r2SCAN meta-GGA gives a-In-Ga-Zn-O (In:Ga:Zn = 10:1:1) containing an H_i defect (charge -1, as a hydroxyl whose O is bonded to Ga at 1.94 Å, In at 2.31 Å, In at 2.52 Å, with the next O 1.71 Å from H) (remark: a learned potential made the glass; this method's wavenumbers just missed their lab check) a harmonic O-H stretch wavenumber of 3172 cm-1, a O-H bond length of 0.992 Å and a Bader charge of H of 0.61 e.
HSE06 hybrid DFT gives a Si dangling bond (backed by three Si) near the interface of Al2O3 on Si(001) (0.9 Å into the Si from interface 1, the upper (001) face of Si against Al2O3, total charge +1, reaction: Si-H + H on an anion → bare Si + H2) (remark: one path at one site in one model; a doubtful saddle; no saddle lies above both ends; this method missed its lab check) a forward barrier of 2.04 eV.
rev-vdW-DF2 predicts that the reaction NH3* → NH2* + H* on Ru(10-15) has a N-H distance in the transition state (breaking bond) of 1.43 Å, a magnitude of the transition state's imaginary frequency (rigid slab) of 1167 cm-1, a net Bader charge on the adsorbate in the transition state of -0.13 e and a zero-point correction to the forward barrier of -0.17 eV.
r2SCAN+rVV10 predicts that EtI adsorbed on amorphous Si3N4 with 4.3 NH2 and 4.3 NH per nm² (coverage 0.86 per nm², intact) (remark: not checked against measurements; one small patch, and a learned potential made the glass; the surface is metastable, as it has a lower form) has an adsorption energy (negative if bound) of -0.56 eV.
LAK on r2SCAN+rVV10 geometries gives arsenic-doped 2H-WSe2 (P63/mmc) at a doping concentration of 2.0×10²¹ cm⁻³ (6.25% of Se sites) (bulk layered crystal, periodic array of neutral dopants, at the undoped r2SCAN+rVV10 lattice, no spin-orbit coupling) (remark: the same calculation in HSE06 missed its lab check) a calculated change in the band gap on doping (between the host-like band edges) of -0.156 eV.
r2SCAN meta-GGA predicts that an O atom (bonded to 1 In, 1 Ga and 1 Zn; 2.97 Å from the defect) at an O vacancy holding one H (charge -1; as H on metal; the missing O was bonded to 3 In and 1 Zn; nearest metals In at 2.1 Å, Zn at 2.3 Å, In at 2.5 Å, In at 2.8 Å and Ga at 3.0 Å) in a-InGaZnO4 (remark: such values missed their lab check; a learned potential made the glass; it may ionize in a larger cell; metals trap two of the electrons, and in HSE06 such forms are almost never as stable as charge +1; includes a lasting rearrangement of the glass) has a quadrupole coupling C_Q of ¹⁷O of 4.10 MHz and a field-gradient asymmetry η of 0.74.
rev-vdW-DF2//r2SCAN+rVV10 gives the reaction AlI2* + F* + SiI4(g) → AlI3* + SiFI3(g) at the added Al atom (originally bonded to 5 F) on α-AlF3(01-12) with a single AlF3 ad-unit (1.92 nm² cell) (remark: not checked against measurements; a state may be metastable) a reaction energy of the ligand's uptake of 0.06 eV.
transition-state theory on ωB97M-V//r2SCAN+rVV10 predicts that tetrakis(dimethylamido)hafnium adsorbed on a full inhibitor layer of bis(dimethylamino)dimethylsilane (bound by SiMe2(NMe2)2 + H* → SiC4H12N* + C2H7N; 0.7 per nm²) on methylated a-SiO2 representing SiOCH, with surface densities of 2.8 nm⁻² for Si-CH3 and 1.4 nm⁻² for OH (1.45 nm² cell, gas at 10 Pa) (remark: not checked against measurements; one patch of a glass that a learned potential made; the slab may have a lower form; with estimated vibrations) has a log10 of the equilibrium fractional coverage by the intact molecule, ignoring reactions (250 °C) of -7.2.
PBE0-D3(BJ) on r2SCAN+rVV10 geometries gives the reaction Si-O + NH3 → Si-NH2 + H-O of one molecule with one Si-O bond in PSG with a cation fraction P/(P + Si) of 1/9 (model Si32P4O74) (mean over 3 typical bonds) (remark: barely checked against measurements; the glass is a bond-switching model; probably about 0.2 eV too low, to judge by coupled cluster on molecules; at some sites the attacked bond doesn't fully break; at some sites a higher saddle may lie on the way) a transition-state energy (relative to the free gas and the empty glass) of 1.90 eV and an activation barrier (from the molecule's lowest state beside the bond) of 2.15 eV.
rev-vdW-DF2 on r2SCAN+rVV10 geometries predicts that one zinc atom on an unsupported GaS monolayer with one sulfur vacancy on the upper side (remark: the same calculation in r2SCAN+rVV10 missed its lab check; may not be converged; a lower state that displaces an atom of the sheet isn't counted) has a binding energy (at its deepest site, against the free atom, positive if bound) of 0.00 eV and an energy relative to an adatom on the pristine sheet (at its deepest site) of 0.11 eV.
DFT-LDA predicts that polar o-phase ZrO2 with Ce on 12.5% of cation sites, the dopants occupying neighbouring cation planes one after another, perpendicular to the Pca2_1 c axis (stress-free, Zr28Ce4O64 cell, single domain, axis 1 the long one and 3 along the polarization as counted from fluorite) (remark: not checked against measurements) has a piezoelectric constant d33 of -4.2 pm/V, a piezoelectric constant d31 of 1.7 pm/V, a piezoelectric constant d32 of -3.9 pm/V, a piezoelectric constant d15 of 0.1 pm/V, a piezoelectric constant d24 of 9.7 pm/V and a piezoelectric constant d33,f of a clamped film (along c) of -5.07 pm/V.
PBE0-D3(BJ) predicts that the gas-phase reaction HfI4 → HfI3 + I (remark: not checked against measurements) has a bond dissociation enthalpy at 298 K of 352.7 kJ/mol and a reaction entropy at 298 K and 1 bar of 150 J/(mol K).
HSE06 (partly with r2SCAN force constants) + T-matrix and Boltzmann transport predicts that interstitial Si in zinc-blende AlAs [F-43m] (charge +2, no free-carrier scattering, 1e20 defects/cm³) (remark: the same calculation in r2SCAN missed its lab check on dopants that give free carriers; the defect's scattering is probably a little low) has a lattice thermal conductivity at 200 K of 37.2 W/(m K), a lattice thermal conductivity at 400 K of 23.2 W/(m K) and a lattice thermal conductivity at 600 K of 17.6 W/(m K).
harmonic transition-state theory on optB88-vdW//rev-vdW-DF2 gives the reaction MoH2Cp2* + H* → MoH2(Cp)* + CpH* on Si-terminated tetragonal MoSi2(112) (remark: the same calculation in rev-vdW-DF2 missed its lab check on barriers; the path may rise further; only an estimate, as no saddle converged; further bonds break past the saddle) a log10 of the forward rate constant in s⁻¹ (200 °C, per site at unit coverages) of -3.9, a log10 of the forward rate constant in s⁻¹ (300 °C, per site at unit coverages) of -0.8, a log10 of the forward rate constant in s⁻¹ (400 °C, per site at unit coverages) of 1.4 and a log10 of the backward rate constant in s⁻¹ (300 °C, per site at unit coverages) of -12.2.
r2SCAN-D4//ωB97X-D3(BJ) predicts that the polar dissociation of an isolated AlH(OH) molecule to Al(OH)⁺ and H⁻ by electron impact (remark: not checked against measurements) has a thermochemical threshold energy at 0 K of 9.74 eV.
r2SCAN+rVV10 gives the reaction Ga(CH3)3(g) → Ga(CH3)2* + CH3* (dissociative adsorption; Ga(CH3)2 goes to the N atom and CH3 to the Ga atom) at two bonded surface atoms (bare Ga and bare N) on bare GaN(10-10) with an in-plane strain of −3.0% (1.24 nm² cell) a zero-point correction to the adsorption energy before reaction of 0.05 eV and a zero-point correction to the reaction energy (from the separated reactants to the product) of 0.07 eV.
transition-state theory on optB88-vdW//r2SCAN+rVV10 gives the reaction Mo(MeCp)(CO)2(NO) → O* + C8H7MoNO2* (Mo(MeCp)(CO)2(NO) = dicarbonyl(methylcyclopentadienyl)(nitrosyl)molybdenum) at a full inhibitor layer of butanethiol (bound by BuSH → C4H9S* + ½ H2; 5.9 per nm²), less one molecule per cell, on clean (110) surface of molybdenum (1.54 nm² cell, gas at 10 Pa) (remark: not checked against measurements; from a constrained structure, not a true saddle; the inhibitors move aside, over an unknown barrier; the rate leaves out the wait in a deeper state, so may be far too fast; the top may be a constrained point on the way into the layer; with estimated vibrations) a Arrhenius activation energy of the reaction from the adsorbed state (250 °C) of 1.17 eV, a log10 of the rate constant of the reaction from the adsorbed state in s⁻¹ (250 °C) of 0.8, a log10 of the reverse rate constant in s⁻¹ (250 °C) of -30.0 and a log10 of the reaction probability per collision (250 °C) of -12.5.
PBE0-D3(BJ) gives gaseous BMe3(NH3) a B-C distance (centre to ligand) of 1.615 Å, a B-N distance (centre to ligand) of 1.670 Å, an intrinsic atomic orbital charge on the central B of 0.21 e and a Bader charge on the central B of 1.97 e.
PBE0-D3(BJ)//ωB97X-D3(BJ) gives gaseous Ir(O2CH) (name: (formato)iridium) (remark: the singlet is spin-contaminated, so the true gap may differ much; a ground state's spin is unsure) an electronic energy of the singlet relative to the triplet of 0.10 eV.
scalar-relativistic r2SCAN gives a free pair of neutral scandium atoms (lowest electronic state found) an energy of the next electron configuration found above the lowest (1.8 Å apart) of 0.03 eV, an energy of the next electron configuration found above the lowest (2 Å apart) of 0.08 eV and an energy of the next electron configuration found above the lowest (2.2 Å apart) of 0.16 eV.
transition-state theory on optB88-vdW//r2SCAN+rVV10 gives a full inhibitor layer of aniline (bound by aniline → aniline*) on clean (111) surface of iridium (1.59 nm² cell, 1.3 molecules per nm²) (remark: r2SCAN+rVV10 missed its lab check on layers' densities and losses; one more molecule would fit) a log10 of the rate constant of molecular desorption in s⁻¹ (150 °C) of 0.6, a log10 of the rate constant of molecular desorption in s⁻¹ (250 °C) of 4.4, a log10 of the rate constant of molecular desorption in s⁻¹ (350 °C) of 7.0 and a log10 of the rate constant of molecular desorption in s⁻¹ (450 °C) of 8.8.
r2SCAN+rVV10 predicts that a shorted capacitor of polar (Pca21) Hf0.5Zr0.5O2 (111) between Pt(111) electrodes (6 cation planes thick, ordered alloy, fcc Pt strained to fit the film, abrupt single-domain model, polarization counted from cubic fluorite, polarized from bottom to top, with one O vacancy just under cation plane 2 from the bottom (by its place in the cubic fluorite), on a site that is threefold in the bulk, one per 45 Å², neutral cell, planes counted from the interface that the polarization points away from) (remark: not checked against measurements; an electrode reconstructed; the defect is spread over several sites) has a mean cation Bader charge in cation plane 1 of 2.59 e, a mean cation Bader charge in cation plane 2 of 2.67 e, a mean cation Bader charge in cation plane 3 of 2.67 e, a mean cation Bader charge in cation plane 4 of 2.67 e, a mean cation Bader charge in cation plane 5 of 2.67 e and a mean cation Bader charge in cation plane 6 of 2.57 e.
HSE06 on r2SCAN+rVV10 geometries predicts that monoclinic (P21/c) HfO2 with La on 6.25% of the cation sites and compensating vacancies on 1.56% of the O sites (clamped to the polar phase's (111) plane at -3% biaxial strain, in its own lowest orientation, one quasi-random Hf30La2O63 cell) (remark: not checked against measurements) has a calculated band gap (counting any defect levels) of 5.0 eV.
rev-vdW-DF2 gives AlH3(N(CH3)3) adsorbed on Al-terminated θ-CuAl2(001) precovered with 1.1 dmap per nm² (1.83 nm² cell, dmap: 1-dimethylamino-2-propoxide) (remark: this method missed its lab check on clean surfaces; the surface itself rearranges; the clean surface's cell may differ in width) a change in adsorption energy from the clean surface (positive if weaker) of 0.14 eV.